Simulation summary

* nickel metavanadate (NiV2O6) [Amm2, orthorhombic]: r²SCAN orientationally averaged effective hole mass (harmonic average) 1.705 mₑ, largest local spin magnetic moment μ_spin 1.644 μ_B
* Ca2RuAgO6 [R3, rhombohedral], v_Ru×, 40-site supercell: PBEsol+DMFT maximum PM-phase persistent d-shell moment 0.544 μ_B, largest unscreened (instantaneous) d-shell local moment 1.750 μ_B
* Zn5S3Se2 [Imm2, orthorhombic], (100) slab, 7.7 Å slab: LDA calculated minimum vertical band gap 2.129 eV
* YZrZn4 [F-43m], neutral Zn vacancy, 24-atom cell: MGGAC DOS within ~0.4 eV of EF 0.882 states/eV per atom
* Pb2Ti3O8 [C2/m, monoclinic]: r²SCAN+rVV10 ΔHf -2.8 eV atom⁻¹
* InGa6AsSb6 [P1, triclinic], v_Ga× (site 3 of 6), 42-site supercell: HSE06 calculated ε(lowest unoccupied) − ε(highest occupied) 0.000 eV
* In3Bi3SeS7 [Cm, monoclinic]: v2-sregTM DOS within ~0.4 eV of EF 0.240 states/eV per atom
* Na2H4AlO4Cl [P4/nmm, tetragonal], Na_Al×, 48-site supercell: MN15-L total spin magnetic moment of the cell 2 μ_B, largest local spin magnetic moment μ_spin 0.396 μ_B